Computed values

crystal & space group & functional & remark & result \\
\hline
Ti₄CuS₈ & F4̄3m, cubic & DFT-r2SCAN & - & bare conduction-electron plasma energy Ep 2.06 eV; lowest plasmon frequency 20.44 eV; absorptance averaged over the solar spectrum in the opaque limit 64 %; light transmittance τv of a 10 nm layer 42 %; mean ε2 over 800–2500 nm (interband only, no Drude term) 8.5 \\
SnAlEu & P6₃/mmc, hexagonal & DFT-r2SCAN & - & closest Al–Sn contact distance 2.75 Å; closest Eu–Al contact distance 3.09 Å; closest Eu–Sn contact distance 3.35 Å \\
VCe₂Rb₂Se₆ & C2/m, monoclinic & r2SCAN+rVV10 & - & effective mass of holes at an angle of 13° to [101̄] 17 mₑ; effective mass of holes at an angle of 2° to [101] 32 mₑ; b-axis hole effective mass 33 mₑ \\
ScO & P63/mmc & DFT-r2SCAN & - & Re εr at 633 nm wavelength 3.1; imaginary permittivity ε″ at 633 nm 5.5 \\
ZrHf₂Mg & P4/mmm, tetragonal & DFT-r2SCAN & - & DOS(EF) 0.97 per eV per atom \\
Al₃NbZr₄ & I4/mcm, tetragonal & DFT-r2SCAN & - & DOS(EF) 0.62 per eV per atom \\
SnPtRh₃ & P1̄, triclinic & DFT-r2SCAN & - & average QTAIM atomic volume of Rh 15.0 Å3; average QTAIM atomic volume of Pt 16.8 Å3; average QTAIM atomic volume of Sn 14.2 Å3 \\
Mn₂Na₃O₆ & C2, monoclinic & r2SCAN+U & - & closest Mn–O contact distance 1.90 Å; closest Na–O contact distance 2.19 Å \\
AlCa₂F₇ & Pnma, orthorhombic & DFT-r2SCAN & - & electric field gradient Vzz at Al -0.51 ×10²¹ V/m²; Al-site field-gradient asymmetry parameter 0.94; abs(CQ) for Al 1.81 MHz; highest pure quadrupole resonance frequency of aluminum 0.483 MHz \\
Zn₂Sr₂Si & C2/m, monoclinic & DFT-r2SCAN & - & volume per atom 26.6 Å^3/atom \\
SnSiTe₃ & P3̄1m, trigonal & r2SCAN+rVV10 & - & elastic tensor component C11 62.8 GPa; elastic tensor component C12 25.8 GPa; elastic tensor component C13 11.3 GPa; elastic tensor component C33 31.0 GPa; elastic tensor component C44 8.0 GPa; elastic tensor component C15 4.7 GPa \\
RbReH2Cl8 & P-1 & r2SCAN+rVV10 & - & electric field gradient Vzz at Rb 4.22 ×10²¹ V/m²; Rb-site field-gradient asymmetry parameter 0.85; abs(CQ) for Rb 13.6 MHz; highest pure quadrupole resonance frequency of rubidium 7.59 MHz; electric field gradient Vzz at Re -17.6 ×10²¹ V/m²; Re-site field-gradient asymmetry parameter 0.07 \\
IrMnSr₂O₆ & I4/m, tetragonal & r2SCAN+U & - & electron occupation of the 3d subshell per manganese atom 4.9; occupied Mn 3d band center relative to the Fermi level -4.35 eV; electron occupation of the 5d subshell per iridium atom 6.3; occupied Ir 5d band center relative to the Fermi level -4.98 eV; electron occupation of the 2p subshell per oxygen atom 5.1; occupied O 2p band center relative to the Fermi level -3.96 eV \\
Zr2SeS3 & Pmn21 & r2SCAN+rVV10 & - & electron effective mass along b 0.48 mₑ; me* along a 0.84 mₑ \\
BaSbF₇ & P1̄, triclinic & r2SCAN+SOC & - & r²SCAN bandgap including SOC 4.34 eV \\
InSbTe₂ & P2₁/m, monoclinic & r2SCAN+rVV10 & - & average QTAIM atomic volume of In 25.5 Å3; average QTAIM atomic volume of Sb 27.9 Å3; average QTAIM atomic volume of Te 35.9 Å3 \\
Ta6Mo5Sb & Immm & DFT-r2SCAN & - & formation energy -0.16 eV/atom \\
ZnAgTi₄ & P4/mmm, tetragonal & DFT-r2SCAN & metallic, and in good metals electrons carry most of the heat & κe (Wiedemann–Franz, 300 K) 15 W/mK; K/G 2.09; longitudinal sound velocity vL 5.74 km s⁻¹; transverse speed of sound 3.10 km s⁻¹; average speed of sound 3.46 km s⁻¹; Debye characteristic temperature 405 K; κ_min 1.0 W/mK \\
C₁₂H₁₇N₃O₂ & P1̄, triclinic & r2SCAN+rVV10 & - & volume per atom 8.8 Å^3/atom \\
CuScSe2 & C2/m & DFT-r2SCAN & - & band-gap shift per unit pressure -43.0 meV/GPa; computed band-gap deformation potential dE_g/d ln V 2.62 eV; computed dE_g^dir/d ln V 1.91 eV; bulk modulus B 60.8 GPa \\
Al₅GaZn & P4/mmm, tetragonal & DFT-r2SCAN & - & electron occupation of the 3p subshell per aluminum atom 2.1; occupied Al 3p band center relative to the Fermi level -4.21 eV \\
W₂NbTa & P4/mmm, tetragonal & DFT-r2SCAN & - & formation energy -0.07 eV/atom \\
Fe4Nb2O9 & Cc & r2SCAN+U & - & electron effective mass for density of states calculations 3.4 mₑ; effective density of states in the conduction band at 300 K 1.6e+20 cm^-3; gap to the next-higher conduction band in the same spin channel 0.00 eV; energy separation to the opposite-spin conduction band minimum 0.05 eV; hole effective mass mh* 20 mₑ; hole DOS mass mdh 12 mₑ \\
Fe₂BaCsBr₈ & P1, triclinic & r2SCAN+U+rVV10 & - & E(VB) − E(VB−1) in the spin channel of the valence-band maximum 0.58 eV \\
Cu₄Sc & I4/m, tetragonal & DFT-r2SCAN & - & abs(CQ) for Cu 11.2 MHz; highest pure quadrupole resonance frequency of copper 5.72 MHz \\
Al₂Zr₆P & P6̄2m, hexagonal & DFT-r2SCAN & - & Re εr at 633 nm wavelength -4.6; imaginary permittivity ε″ at 633 nm 19 \\
AlCu₃Y₂ & P6₃/mmc, hexagonal & DFT-r2SCAN & - & width of the hyperbolic frequency range 0.00 eV; mean ε2 over 800–2500 nm (interband only, no Drude term) 38 \\
PdIr₂Mg₃La₃ & P6̄2m, hexagonal & DFT-r2SCAN & - & Re εr at 633 nm wavelength -2.1; imaginary permittivity ε″ at 633 nm 17 \\
AgSiP & R3m, rhombohedral & DFT-r2SCAN & - & elastic tensor component C11 133 GPa; elastic tensor component C12 25.7 GPa; elastic tensor component C13 28.8 GPa; elastic tensor component C33 266 GPa; elastic tensor component C44 10.3 GPa; elastic tensor component C14 1.8 GPa \\
HfCuTlSe₃ & Cmcm, orthorhombic & DFT-r2SCAN & - & me* along a 0.24 mₑ; effective electron mass in the c direction 2.7 mₑ; electron effective mass along b 4.3 mₑ \\
Hg₄Na₂K & I4/mmm, tetragonal & DFT-r2SCAN & - & formation energy -0.28 eV/atom \\
Pd₁₂Mg₃Te & P4/mmm, tetragonal & DFT-r2SCAN & - & bare conduction-electron plasma energy Ep 3.55 eV; smallest eigenvalue of the unscreened plasma frequency tensor 3.24 eV; plasmonic figure of merit −ε′/ε″ at 633 nm 0.23; absorptance averaged over the solar spectrum in the opaque limit 35 %; light transmittance τv of a 10 nm layer 22 %; width of the hyperbolic frequency range 0.00 eV \\